orthorhombic Au7AgCoSn3 (No. 44) by DFT-r2SCAN => enthalpy of formation 0.06 eV/atom